A neutral Sr vacancy in Sr2NbTiO6 in P4/mmm (30-atom cell) was studied in r²SCAN, where its density of states N(E) averaged over approximately EF ± 0.4 eV equals 0.129 states/eV per atom.
A nanosheet of ordered SnS1.5Se0.5 in Pm (3 layers thick) was studied in HSE, where its theoretical minimum vertical band gap equals 1.652 eV.
The neutral Ta vacancy in cubic TaKO3 (supercell size: 35 atoms, reference: pure elements) was studied in GGA-PBE, where its defect formation enthalpy ΔHf equals 17.8 eV.
A substitutional Ga impurity at the Cd site (site 1 of 2) in ordered Mg0.25Cd0.25Zn0.5O in Pm (1 out of 4) was studied in MACE-MPA-0 (machine-learned potential), where its energy of substitution equals -1.7 eV.
Within GGA-PBE, ordered Ba0.5Sr0.5HfO3 in Cmmm is found to have a CBM effective mass of 0.49 m₀.
ordered BiSbS1.5Se1.5 in Cm was studied in LDA, where its enthalpy of formation equals -0.3 eV atom⁻¹.
A neutral Ni-on-Co antisite in CoNiAl in P3m1 (27-atom cell) was studied in GGA-PBEsol, where its average outward displacement of the defect's nearest neighbors equals 0.008 angstrom and its maximum host-atom displacement equals 0.014 angstrom.
Within PET-OMat-S (machine-learned potential), ordered CoSi0.75Ge0.25 in Im-3m is found to have a bulk modulus B of 188 GPa.
ordered Mg0.4Zn0.6S in Cm was studied in GGA-PBEsol, where its a-axis lattice constant equals 6.691 angstrom, its b lattice parameter equals 3.863 angstrom and its cell parameter along the c axis equals 16.02 angstrom.
ordered In0.5Al0.5Sb0.5As0.5 in Pmn21 was studied in GGA-PBE, where its enthalpy of formation equals -0.2 eV atom⁻¹.
AgPAsI(110) surface in Pmm2 (11.0 Å thick) was studied in GGA-PBEsol (remark: doubtful: the cells may differ in a second way, such as a distortion that only some of them made, so their differences needn't come from the stated change), where its surface energy γ equals -0.1 J/m2.
Within SevenNet-0 (machine-learned potential), AlMg in R-3m is found to have an average volume per atom of 19 A^3/atom.